According to HSE06, W1 Zr4 in I4/m has an electronic density of states near the Fermi level (within about 0.2 eV) of 0.922 states/eV per atom, a Hill-averaged shear modulus GH of 37.17 GPa, an E_VRH of 98.92 GPa, an elastic stiffness constant C11 of 119.4 GPa, an elastic stiffness constant C12 of 87.07 GPa and an elastic stiffness constant C13 of 66.83 GPa.
According to HSE06, B2 Ta3 in P4/mbm (+1.5% uniaxial strain along [100]) has an electronic density of states near the Fermi level (within about 0.2 eV) of 0.207 states/eV per atom.
According to vdW-DF3-opt1, A15 niobium metal has an electronic density of states near the Fermi level (within about 0.2 eV) of 1.441 states/eV per atom.
At the PBEsol level, S1 Se1 Sn2 Te2 Zn2 in R3m shows an electronic density of states near the Fermi level (within about 0.2 eV) of 0.124 states/eV per atom.
At the LDA level, Au3 Ca2 P1 in R3̄m shows an electronic density of states near the Fermi level (within about 0.2 eV) of 0.440 states/eV per atom.
At the HSE12s level, Fe1 Mg2 Pt3 in P4/mmm shows an electronic density of states near the Fermi level (within about 0.2 eV) of 0.333 states/eV per atom, a spin polarization near EF of -23.98 % and a maximum local spin moment of 3.962 Bohr magnetons.
According to PBEsol, CrCo in Pnma (at 10 GPa) has an electronic density of states near the Fermi level (within about 0.2 eV) of 1.112 states/eV per atom.
At the LDA level, Te3 V1 in Cmcm (at 1 GPa) shows an electronic density of states near the Fermi level (within about 0.2 eV) of 0.502 states/eV per atom.
At the r2SCAN level, cobalt distannide (CoSn₂) in I4/mcm (+3% uniaxial strain along [100], other dimensions held) shows an electronic density of states near the Fermi level (within about 0.2 eV) of 0.459 states/eV per atom, an elastic strain energy of 10.68 meV per atom and a σ (uniaxial, tension positive) of 6.201 GPa.
At the r2SCAN level, Ge2 S1 Te1 in I4̄2d shows an electronic density of states near the Fermi level (within about 0.2 eV) of 0.369 states/eV per atom.
According to MS1, NbV2Sn in Ama2 has an electronic density of states near the Fermi level (within about 0.2 eV) of 1.171 states/eV per atom.
At the MS1 level, Zr4Si2CN in P-3m1 (on the lattice of Ti4Si2CN) shows an electronic density of states near the Fermi level (within about 0.2 eV) of 0.293 states/eV per atom.
At the HISS+SOC level, YC in Fm-3m shows an electronic density of states near the Fermi level (within about 0.2 eV) of 0.678 states/eV per atom, an average electron speed at the Fermi level of 6.468 10⁵ m/s and a total-energy difference E − E_Cmcm of 178.3 meV per atom.
At the r²SCAN+rVV10 level, Ir1 Ni3 Si4 Zr2 in P4̄m2 shows an electronic density of states near the Fermi level (within about 0.2 eV) of 0.351 states/eV per atom.
At the r²SCAN+rVV10 level, titanium(II) sulfide (TiS) in P6̄m2 (+1.6% biaxial strain in the (11-20) plane) shows an electronic density of states near the Fermi level (within about 0.2 eV) of 0.158 states/eV per atom and an average electron speed at the Fermi level of 2.338 10⁵ m/s.
At the MVS level, isoferroplatinum (FePt₃) (remark: not the ground state) shows an electronic density of states near the Fermi level (within about 0.2 eV) of 0.587 states/eV per atom, an average electron speed at the Fermi level of 4.589 10⁵ m/s, a spin polarization near EF of -54.46 % and a maximum local spin moment of 3.518 Bohr magnetons. When it is measured, the ordered moment is 3.3 μB (Cu3Au type, for Fe, 0 K, saturation moment).